Calculated properties

Within the RPA on formation and cohesion (on r2SCAN's orbitals), orthorhombic NiGe (Pnma, orthorhombic) is found to have a RPA atomization energy per atom of 4.30 eV atom⁻¹ and a RPA formation energy of -0.243 eV atom⁻¹.